DFT results

According to DFT (r2SCAN), Mn2Fe3Ga3 [Pmmm] has a shear modulus of 56.9 GPa, a Young's modulus E of 146 GPa, a Poisson ratio of 0.29, a density of 7.80 g cm⁻³, a bulk modulus (K) of 114 GPa and a universal anisotropy index A^U of 3.2. According to r2SCAN+rVV10, TlEuS2 [R-3m] has a zz component of the Tl electric-field-gradient tensor in its principal axis system of -5.56 ×10²¹ V/m², an EFG asymmetry parameter η at the Tl site of 0.00, a zz component of the S electric-field-gradient tensor in its principal axis system of 3.62 ×10²¹ V/m², an EFG asymmetry parameter η at the S site of 0.00, an absolute value of the nuclear quadrupole coupling constant of sulfur of 6.07 MHz and a highest nuclear quadrupole resonance frequency of sulfur of 3.04 MHz. At the DFT (r2SCAN) level, In3SeS3 [I-43m] shows a zz component of the In electric-field-gradient tensor in its principal axis system of -10.5 ×10²¹ V/m², an EFG asymmetry parameter η at the In site of 0.07, an absolute value of the nuclear quadrupole coupling constant of indium of 196 MHz, a highest nuclear quadrupole resonance frequency of indium of 32.7 MHz, a zz component of the Se electric-field-gradient tensor in its principal axis system of -2.83 ×10²¹ V/m² and an EFG asymmetry parameter η at the Se site of 0.00. At the r2SCAN+rVV10 level, La4PTe3 [Cmmm] shows a C11 of 104 GPa, a C12 of 19.5 GPa, a C13 of 66.0 GPa, a C22 of 151 GPa, a C23 of 17.2 GPa and a C33 of 105 GPa.